First-principles data

At the scalar-relativistic LDA level, a single gas-phase pair of neutral Ne and Ge atoms (most stable electronic state found, E = 0 for the dissociated atoms) (remark: not checked against measurements) shows an interaction energy (0.15 Å apart) of 10666.6 eV, an interaction energy (0.2 Å apart) of 6124.5 eV, an interaction energy (0.25 Å apart) of 3920.0 eV, an interaction energy (0.3 Å apart) of 2577.2 eV, an interaction energy (0.35 Å apart) of 1741.5 eV and an interaction energy (0.4 Å apart) of 1214.1 eV.
According to scalar-relativistic r2SCAN, an isolated pair of neutral B and Mo atoms (lowest electronic state found, relative to the separate atoms) (remark: not checked against measurements) has an interaction energy (0.125 Å apart) of 9730.7 eV, an interaction energy (0.15 Å apart) of 7029.3 eV, an interaction energy (0.2 Å apart) of 4114.2 eV, an interaction energy (0.25 Å apart) of 2669.4 eV, an interaction energy (0.3 Å apart) of 1794.4 eV and an interaction energy (0.35 Å apart) of 1230.0 eV.
At the scalar-relativistic PBE0 level, a single gas-phase pair of neutral Li and Rh atoms (most stable electronic state found, E = 0 for the dissociated atoms) (remark: not checked against measurements) shows an interaction energy (0.8 Å apart) of 59.15 eV, an interaction energy (0.9 Å apart) of 35.46 eV, an interaction energy (1 Å apart) of 21.10 eV, an interaction energy (1.1 Å apart) of 12.50 eV, an interaction energy (1.2 Å apart) of 7.421 eV and an interaction energy (1.3 Å apart) of 4.446 eV.
At the scalar-relativistic ωB97M-V level, a single gas-phase pair of neutral Nb and Pd atoms (most stable electronic state found, E = 0 for the dissociated atoms) (remark: not checked against measurements) shows an interaction energy (1.3 Å apart) of 44.01 eV, an interaction energy (1.4 Å apart) of 26.34 eV, an interaction energy (1.5 Å apart) of 15.31 eV, an interaction energy (1.6 Å apart) of 8.477 eV, an interaction energy (1.8 Å apart) of 1.756 eV and an interaction energy (2 Å apart) of -0.768 eV.
At the scalar-relativistic PBE0 level, a single gas-phase pair of neutral Sr and In atoms (most stable electronic state found, E = 0 for the dissociated atoms) (remark: not checked against measurements) shows an interaction energy (2.2 Å apart) of 3.088 eV, an interaction energy (2.4 Å apart) of 1.334 eV, an interaction energy (2.6 Å apart) of 0.419 eV and an interaction energy (2.8 Å apart) of 0.006 eV.
According to scalar-relativistic r2SCAN, a single gas-phase pair of neutral Si and Hg atoms (most stable electronic state found, E = 0 for the dissociated atoms) (remark: not checked against measurements) has an interaction energy (2 Å apart) of 0.543 eV, an interaction energy (2.2 Å apart) of -0.477 eV and an interaction energy (2.4 Å apart) of -0.772 eV.
At the scalar-relativistic ωB97M-V level, a single gas-phase pair of neutral Cl and Tl atoms (most stable electronic state found, E = 0 for the dissociated atoms) (remark: not checked against measurements; lacks spin-orbit coupling, which matters here) shows an interaction energy (1 Å apart) of 157.2 eV, an interaction energy (1.1 Å apart) of 102.6 eV, an interaction energy (1.2 Å apart) of 67.65 eV, an interaction energy (1.3 Å apart) of 44.47 eV, an interaction energy (1.4 Å apart) of 28.72 eV and an interaction energy (1.5 Å apart) of 17.88 eV.
According to scalar-relativistic Hartree-Fock, a single gas-phase pair of neutral Ta and Tl atoms (most stable electronic state found, E = 0 for the dissociated atoms) (remark: not checked against measurements; lacks spin-orbit coupling, which matters here) has an interaction energy (2 Å apart) of 6.165 eV, an interaction energy (2.2 Å apart) of 2.343 eV, an interaction energy (2.4 Å apart) of 0.600 eV and an interaction energy (2.6 Å apart) of -0.096 eV.
At the scalar-relativistic CCSD(T) level, a single gas-phase pair of neutral Cu and Ta atoms (most stable electronic state found, E = 0 for the dissociated atoms) (remark: not checked against measurements) shows an interaction energy (0.8 Å apart) of 406.6 eV and an interaction energy (0.9 Å apart) of 237.1 eV.
According to scalar-relativistic Hartree-Fock, a single gas-phase pair of neutral Li and Sc atoms (most stable electronic state found, E = 0 for the dissociated atoms) (remark: not checked against measurements) has an interaction energy (2.2 Å apart) of 0.981 eV and an interaction energy (2.4 Å apart) of 0.644 eV.
According to scalar-relativistic Hartree-Fock, a single gas-phase pair of neutral Ca and Ga atoms (most stable electronic state found, E = 0 for the dissociated atoms) (remark: not checked against measurements) has an interaction energy (1.1 Å apart) of 70.07 eV, an interaction energy (1.2 Å apart) of 48.06 eV, an interaction energy (1.3 Å apart) of 33.38 eV, an interaction energy (1.4 Å apart) of 23.59 eV, an interaction energy (1.5 Å apart) of 16.97 eV and an interaction energy (1.6 Å apart) of 12.38 eV.
According to scalar-relativistic ωB97M-V, a single gas-phase pair of neutral S and Sr atoms (most stable electronic state found, E = 0 for the dissociated atoms) (remark: not checked against measurements) has an interaction energy (1.1 Å apart) of 82.03 eV, an interaction energy (1.2 Å apart) of 53.86 eV, an interaction energy (1.3 Å apart) of 35.70 eV, an interaction energy (1.4 Å apart) of 24.12 eV, an interaction energy (1.5 Å apart) of 16.31 eV and an interaction energy (1.6 Å apart) of 10.53 eV.